DFT results

ordered Al₀.₂₅In₀.₇₅P in P-43m; MS2 (remark: doubtful: it includes the strain energy of another functional's geometry); energy of mixing from InP and AlP in the F-43m structure: 9.847 meV/atom